First-principles data

DFT (PBEsol) run on VTaN2 in No. 174, Sb replacing Ta (site 2 of 3), 11.1% Sb substitution finished: density of states within about 0.4 eV of the Fermi level = 0.260 states/eV per atom
DFT (PBEsol) run on Pb2SSe in Pmn21 finished: formation energy = -0.53 eV per atom
DFT (PBEsol) run on Mg2CdC3N6 in C2/m finished: static dielectric constant = 9.7
DFT (PBEsol) run on MoWN2(100) slab in No. 58, film thickness 9.9 Å finished: work function = 4.30 eV